{"compound": "C", "space_group": "Fd-3m", "system": "interstitial Ge, in the lowest form on its migration path", "method": "r²SCAN", "remark": "a rival form or path lies close; this method missed its lab check", "lowest principal value of the force dipole tensor at defect charge q = +2, Fermi level at the top of the valence band (positive when it dilates the crystal) [eV]": 41.6, "middle eigenvalue of the elastic dipole tensor, charge state +2, E_F at the valence band maximum (positive for lattice expansion) [eV]": 52.8, "largest principal value of the elastic dipole tensor in charge state +2 with the Fermi level at the VBM (positive for lattice expansion) [eV]": 86.6}
{"compound": "α-aluminium oxide", "space_group": "R-3c", "system": "point defect As_Al, most favourable atomic arrangement for each defect charge", "method": "r²SCAN", "remark": "the supercell may bias an open shell's anisotropy; not checked against measurements", "lowest principal value of the force dipole tensor at defect charge q = -1, Fermi level at the top of the valence band (positive when it dilates the crystal) [eV]": 9.7, "middle eigenvalue of the elastic dipole tensor, charge state -1, E_F at the valence band maximum (positive for lattice expansion) [eV]": 26.5, "largest principal value of the elastic dipole tensor in charge state -1 with the Fermi level at the VBM (positive for lattice expansion) [eV]": 26.5}
{"compound": "hexagonal lanthanum(III) oxide", "system": "point defect Hf_La, most favourable atomic arrangement for each defect charge", "method": "DD-r2SCAN", "remark": "not checked against measurements", "lowest principal value of the force dipole tensor at defect charge q = -1, Fermi level at the top of the valence band (positive when it dilates the crystal) [eV]": -5.5, "middle eigenvalue of the elastic dipole tensor, charge state -1, E_F at the valence band maximum (positive for lattice expansion) [eV]": 0.3, "largest principal value of the elastic dipole tensor in charge state -1 with the Fermi level at the VBM (positive for lattice expansion) [eV]": 1.5}
{"compound": "cubic yttrium(III) oxide", "space_group": "Ia-3", "system": "(N_O + H_i) complex, most favourable atomic arrangement for each defect charge", "method": "r²SCAN", "remark": "the pair may not be bound; the supercell may bias an open shell's anisotropy; not checked against measurements", "lowest principal value of the force dipole tensor at defect charge q = +3, Fermi level at the top of the valence band (positive when it dilates the crystal) [eV]": 4.3, "middle eigenvalue of the elastic dipole tensor, charge state +3, E_F at the valence band maximum (positive for lattice expansion) [eV]": 9.3, "largest principal value of the elastic dipole tensor in charge state +3 with the Fermi level at the VBM (positive for lattice expansion) [eV]": 14.3}
{"compound": "low quartz (silicon dioxide)", "system": "point defect C_i, most favourable atomic arrangement for each defect charge", "method": "DD-r2SCAN", "remark": "not checked against measurements", "lowest principal value of the force dipole tensor at defect charge q = -2, Fermi level at the top of the valence band (positive when it dilates the crystal) [eV]": -8.2, "middle eigenvalue of the elastic dipole tensor, charge state -2, E_F at the valence band maximum (positive for lattice expansion) [eV]": 4.4, "largest principal value of the elastic dipole tensor in charge state -2 with the Fermi level at the VBM (positive for lattice expansion) [eV]": 7.8}
{"compound": "wurtzite aluminium nitride", "space_group": "P6_3mc", "system": "(C_N + V_N) complex, ground-state configuration along the migration path", "method": "GGA-PBEsol", "remark": "a rival form or path lies close; not checked against measurements", "lowest principal value of the force dipole tensor at defect charge q = +2, Fermi level at the top of the valence band (positive when it dilates the crystal) [eV]": 9.8, "middle eigenvalue of the elastic dipole tensor, charge state +2, E_F at the valence band maximum (positive for lattice expansion) [eV]": 10.1, "largest principal value of the elastic dipole tensor in charge state +2 with the Fermi level at the VBM (positive for lattice expansion) [eV]": 22.2}
{"compound": "monoclinic ZrO2", "space_group": "P21/c", "system": "F on O's site next to a vacancy of O, in its lowest form at each charge", "method": "HSE", "remark": "not checked against measurements", "lowest principal value of the force dipole tensor at defect charge q = -1, Fermi level at the top of the valence band (positive when it dilates the crystal) [eV]": -3.0, "middle eigenvalue of the elastic dipole tensor, charge state -1, E_F at the valence band maximum (positive for lattice expansion) [eV]": 0.6, "largest principal value of the elastic dipole tensor in charge state -1 with the Fermi level at the VBM (positive for lattice expansion) [eV]": 8.4}
{"compound": "4H-carborundum", "system": "(P_Si + V_C) complex, most favourable atomic arrangement for each defect charge", "method": "DD-r2SCAN", "remark": "not checked against measurements", "lowest principal value of the force dipole tensor at defect charge q = +1, Fermi level at the top of the valence band (positive when it dilates the crystal) [eV]": -10.8, "middle eigenvalue of the elastic dipole tensor, charge state +1, E_F at the valence band maximum (positive for lattice expansion) [eV]": -10.8, "largest principal value of the elastic dipole tensor in charge state +1 with the Fermi level at the VBM (positive for lattice expansion) [eV]": 12.7}
{"compound": "zinc-blende gallium(III) arsenide", "space_group": "F-43m", "system": "(V_As + V_Ga) complex, most favourable atomic arrangement for each defect charge", "method": "HSE", "lowest principal value of the force dipole tensor at defect charge q = +1, Fermi level at the top of the valence band (positive when it dilates the crystal) [eV]": -0.6, "middle eigenvalue of the elastic dipole tensor, charge state +1, E_F at the valence band maximum (positive for lattice expansion) [eV]": 1.8, "largest principal value of the elastic dipole tensor in charge state +1 with the Fermi level at the VBM (positive for lattice expansion) [eV]": 4.9}
{"compound": "indium gallium zinc oxide (InGaZnO4)", "space_group": "P2/m", "system": "(N_O + H_i) complex, cation-ordered phase, lowest-total-energy configuration at each defect charge", "method": "HSE", "remark": "not checked against measurements", "lowest principal elastic dipole moment at charge 0 (positive sign: defect expands the lattice) [eV]": 3.4, "P_2 (q = 0), elastic dipole tensor eigenvalue with P_1 ≤ P_2 ≤ P_3 (positive for expansion) [eV]": 4.0, "elastic dipole tensor, max. principal value (q = 0, > 0 for expansion) [eV]": 6.6}
{"compound": "zinc-blende Si0.5Ge0.5", "system": "(P_Si + F_i) complex, ordered alloy, ground-state structure in each charge state", "method": "DD-r2SCAN", "remark": "not checked against measurements", "lowest principal elastic dipole moment at charge 0 (positive sign: defect expands the lattice) [eV]": 0.7, "P_2 (q = 0), elastic dipole tensor eigenvalue with P_1 ≤ P_2 ≤ P_3 (positive for expansion) [eV]": 3.3, "elastic dipole tensor, max. principal value (q = 0, > 0 for expansion) [eV]": 3.9}
{"compound": "W", "space_group": "Im-3m", "system": "interstitial F, in the lowest form on its migration path", "method": "r²SCAN", "remark": "the same calculation in PBEsol missed its lab check", "minimum principal component of the elastic dipole tensor (positive = expansive) [eV]": 21.6, "second-largest principal component of the elastic dipole tensor (positive if the defect expands the lattice) [eV]": 21.6, "P_1 (elastic dipole principal values ordered P_1 ≥ P_2 ≥ P_3, positive for dilatation of the crystal) [eV]": 23.0}
{"compound": "α-moly disilicide", "system": "point defect Be_Mo", "method": "r²SCAN", "remark": "not checked against measurements", "minimum principal component of the elastic dipole tensor (positive = expansive) [eV]": -5.3, "second-largest principal component of the elastic dipole tensor (positive if the defect expands the lattice) [eV]": 0.5, "P_1 (elastic dipole principal values ordered P_1 ≥ P_2 ≥ P_3, positive for dilatation of the crystal) [eV]": 0.5}
{"compound": "rock-salt TiN", "space_group": "Fm-3m", "system": "Zr on Ti's site next to a vacancy of Ti, in the lowest form on its migration path", "method": "RPBE", "remark": "not checked against measurements", "minimum principal component of the elastic dipole tensor (positive = expansive) [eV]": 3.6, "second-largest principal component of the elastic dipole tensor (positive if the defect expands the lattice) [eV]": 4.2, "P_1 (elastic dipole principal values ordered P_1 ≥ P_2 ≥ P_3, positive for dilatation of the crystal) [eV]": 5.4}
{"compound": "cubic scandium(III) oxide", "space_group": "Ia-3", "system": "(V_O + V_O) complex, most favourable atomic arrangement for each defect charge", "method": "DD-r2SCAN", "remark": "the supercell may bias an open shell's anisotropy; not checked against measurements", "lowest principal value of the force dipole tensor at defect charge q = +1, Fermi level at the top of the valence band (positive when it dilates the crystal) [eV]": -2.2, "middle eigenvalue of the elastic dipole tensor, charge state +1, E_F at the valence band maximum (positive for lattice expansion) [eV]": 1.3, "largest principal value of the elastic dipole tensor in charge state +1 with the Fermi level at the VBM (positive for lattice expansion) [eV]": 3.2}
{"compound": "beta-trisilicon tetranitride", "system": "(P_Si + P_Si) complex, most favourable atomic arrangement for each defect charge", "method": "r²SCAN", "remark": "not checked against measurements", "lowest principal elastic dipole moment at charge 0 (positive sign: defect expands the lattice) [eV]": -11.8, "P_2 (q = 0), elastic dipole tensor eigenvalue with P_1 ≤ P_2 ≤ P_3 (positive for expansion) [eV]": -0.8, "elastic dipole tensor, max. principal value (q = 0, > 0 for expansion) [eV]": 5.3}
{"compound": "ferroelectric orthorhombic hafnium dioxide", "system": "(Mg_Hf + H_i) complex, most favourable atomic arrangement for each defect charge", "method": "DD-r2SCAN", "remark": "not checked against measurements", "lowest principal value of the force dipole tensor at defect charge q = -1, Fermi level at the top of the valence band (positive when it dilates the crystal) [eV]": 0.3, "middle eigenvalue of the elastic dipole tensor, charge state -1, E_F at the valence band maximum (positive for lattice expansion) [eV]": 2.9, "largest principal value of the elastic dipole tensor in charge state -1 with the Fermi level at the VBM (positive for lattice expansion) [eV]": 5.4}
{"compound": "B1 magnesia", "system": "(V_Mg + H_i) complex, most favourable atomic arrangement for each defect charge", "method": "DD-r2SCAN", "remark": "the supercell may bias an open shell's anisotropy; not checked against measurements", "lowest principal value of the force dipole tensor at defect charge q = +1, Fermi level at the top of the valence band (positive when it dilates the crystal) [eV]": 1.3, "middle eigenvalue of the elastic dipole tensor, charge state +1, E_F at the valence band maximum (positive for lattice expansion) [eV]": 5.2, "largest principal value of the elastic dipole tensor in charge state +1 with the Fermi level at the VBM (positive for lattice expansion) [eV]": 5.2}
{"compound": "monoclinic gallia", "system": "(Zr_Ga + V_Ga) complex, ground-state configuration along the migration path", "method": "HSE", "remark": "depends on the cell's size; a rival form or path lies close; not checked against measurements", "lowest principal value of the force dipole tensor at defect charge q = -2, Fermi level at the top of the valence band (positive when it dilates the crystal) [eV]": 2.8, "middle eigenvalue of the elastic dipole tensor, charge state -2, E_F at the valence band maximum (positive for lattice expansion) [eV]": 10.1, "largest principal value of the elastic dipole tensor in charge state -2 with the Fermi level at the VBM (positive for lattice expansion) [eV]": 18.9}
{"compound": "wurtzite ZnO", "space_group": "P63mc", "system": "interstitial Si, in the lowest form on its migration path", "method": "r²SCAN", "remark": "a rival form or path lies close; not checked against measurements", "lowest principal value of the force dipole tensor at defect charge q = +4, Fermi level at the top of the valence band (positive when it dilates the crystal) [eV]": 15.8, "middle eigenvalue of the elastic dipole tensor, charge state +4, E_F at the valence band maximum (positive for lattice expansion) [eV]": 20.6, "largest principal value of the elastic dipole tensor in charge state +4 with the Fermi level at the VBM (positive for lattice expansion) [eV]": 23.0}
{"compound": "3C-elemental silver", "system": "(Si_Ag + V_Ag) complex, ground-state configuration along the migration path", "method": "RPBE", "remark": "a rival form or path lies close; the same calculation in PBEsol missed its lab check", "minimum principal component of the elastic dipole tensor (positive = expansive) [eV]": -4.7, "second-largest principal component of the elastic dipole tensor (positive if the defect expands the lattice) [eV]": -3.7, "P_1 (elastic dipole principal values ordered P_1 ≥ P_2 ≥ P_3, positive for dilatation of the crystal) [eV]": -3.5}
{"compound": "zinc-blende GaP", "space_group": "F-43m", "system": "N on P's site next to a vacancy of P, in its lowest form at each charge", "method": "DD-r2SCAN", "remark": "not checked against measurements", "lowest principal value of the force dipole tensor at defect charge q = +1, Fermi level at the top of the valence band (positive when it dilates the crystal) [eV]": -22.6, "middle eigenvalue of the elastic dipole tensor, charge state +1, E_F at the valence band maximum (positive for lattice expansion) [eV]": -14.8, "largest principal value of the elastic dipole tensor in charge state +1 with the Fermi level at the VBM (positive for lattice expansion) [eV]": -9.0}
{"compound": "rutile germanium oxide", "space_group": "P4_2/mnm", "system": "(As_Ge + F_O) complex, most favourable atomic arrangement for each defect charge", "method": "r²SCAN", "remark": "not checked against measurements", "lowest principal elastic dipole moment at charge 0 (positive sign: defect expands the lattice) [eV]": 14.5, "P_2 (q = 0), elastic dipole tensor eigenvalue with P_1 ≤ P_2 ≤ P_3 (positive for expansion) [eV]": 15.6, "elastic dipole tensor, max. principal value (q = 0, > 0 for expansion) [eV]": 21.8}
{"compound": "wurtzite gallium(III) nitride", "space_group": "P6_3mc", "system": "point defect Si_N, most favourable atomic arrangement for each defect charge", "method": "HSE", "remark": "not checked against measurements", "lowest principal elastic dipole moment at charge 0 (positive sign: defect expands the lattice) [eV]": 16.5, "P_2 (q = 0), elastic dipole tensor eigenvalue with P_1 ≤ P_2 ≤ P_3 (positive for expansion) [eV]": 23.0, "elastic dipole tensor, max. principal value (q = 0, > 0 for expansion) [eV]": 25.2}
{"compound": "C16 copper dialuminide", "system": "point defect Rh_Cu", "method": "GGA-PBEsol", "remark": "not checked against measurements", "minimum principal component of the elastic dipole tensor (positive = expansive) [eV]": 1.8, "second-largest principal component of the elastic dipole tensor (positive if the defect expands the lattice) [eV]": 1.8, "P_1 (elastic dipole principal values ordered P_1 ≥ P_2 ≥ P_3, positive for dilatation of the crystal) [eV]": 2.3}
{"compound": "diamond cubic Si", "space_group": "Fd-3m", "system": "B on Si's site next to Sb on Si's site, in its lowest form at each charge", "method": "HSE", "lowest principal elastic dipole moment at charge 0 (positive sign: defect expands the lattice) [eV]": -4.2, "P_2 (q = 0), elastic dipole tensor eigenvalue with P_1 ≤ P_2 ≤ P_3 (positive for expansion) [eV]": -4.2, "elastic dipole tensor, max. principal value (q = 0, > 0 for expansion) [eV]": -2.7}
{"compound": "ordered Hf0.5Zr0.5O2", "space_group": "Pc", "system": "(C_O + H_i) complex, ordered alloy, ground-state structure in each charge state", "method": "DD-r2SCAN", "remark": "not checked against measurements", "lowest principal value of the force dipole tensor at defect charge q = +1, Fermi level at the top of the valence band (positive when it dilates the crystal) [eV]": 3.3, "middle eigenvalue of the elastic dipole tensor, charge state +1, E_F at the valence band maximum (positive for lattice expansion) [eV]": 8.4, "largest principal value of the elastic dipole tensor in charge state +1 with the Fermi level at the VBM (positive for lattice expansion) [eV]": 16.1}
{"compound": "rhombohedral lanthanum aluminum oxide", "system": "point defect N_O, most favourable atomic arrangement for each defect charge", "method": "DD-r2SCAN", "remark": "rough, as the host's stress is far from linear; the supercell may bias an open shell's anisotropy; not checked against measurements", "lowest principal elastic dipole moment at charge 0 (positive sign: defect expands the lattice) [eV]": -0.2, "P_2 (q = 0), elastic dipole tensor eigenvalue with P_1 ≤ P_2 ≤ P_3 (positive for expansion) [eV]": 4.2, "elastic dipole tensor, max. principal value (q = 0, > 0 for expansion) [eV]": 6.1}
{"compound": "face-centered cubic metallic rhodium", "system": "(Nb_Rh + V_Rh) complex, ground-state configuration along the migration path", "method": "GGA-PBEsol", "remark": "a rival form or path lies close; this method missed its lab check", "minimum principal component of the elastic dipole tensor (positive = expansive) [eV]": -4.8, "second-largest principal component of the elastic dipole tensor (positive if the defect expands the lattice) [eV]": -2.1, "P_1 (elastic dipole principal values ordered P_1 ≥ P_2 ≥ P_3, positive for dilatation of the crystal) [eV]": -2.0}
{"compound": "wurtzite beryllia", "space_group": "P6_3mc", "system": "point defect F_O, most favourable atomic arrangement for each defect charge", "method": "DD-r2SCAN", "remark": "not checked against measurements", "lowest principal value of the force dipole tensor at defect charge q = +1, Fermi level at the top of the valence band (positive when it dilates the crystal) [eV]": 0.8, "middle eigenvalue of the elastic dipole tensor, charge state +1, E_F at the valence band maximum (positive for lattice expansion) [eV]": 0.8, "largest principal value of the elastic dipole tensor in charge state +1 with the Fermi level at the VBM (positive for lattice expansion) [eV]": 6.8}
{"compound": "anatase titania", "system": "(V_O + V_Ti) complex, most favourable atomic arrangement for each defect charge", "method": "HSE", "remark": "not checked against measurements", "lowest principal value of the force dipole tensor at defect charge q = -2, Fermi level at the top of the valence band (positive when it dilates the crystal) [eV]": 6.1, "middle eigenvalue of the elastic dipole tensor, charge state -2, E_F at the valence band maximum (positive for lattice expansion) [eV]": 14.7, "largest principal value of the elastic dipole tensor in charge state -2 with the Fermi level at the VBM (positive for lattice expansion) [eV]": 17.9}
{"compound": "bixbyite In2O3", "space_group": "Ia-3", "system": "Os on In's site, in its lowest form at each charge", "method": "DD-r2SCAN", "remark": "the supercell may bias an open shell's anisotropy; not checked against measurements", "lowest principal value of the force dipole tensor at defect charge q = +1, Fermi level at the top of the valence band (positive when it dilates the crystal) [eV]": -6.4, "middle eigenvalue of the elastic dipole tensor, charge state +1, E_F at the valence band maximum (positive for lattice expansion) [eV]": -5.7, "largest principal value of the elastic dipole tensor in charge state +1 with the Fermi level at the VBM (positive for lattice expansion) [eV]": -4.3}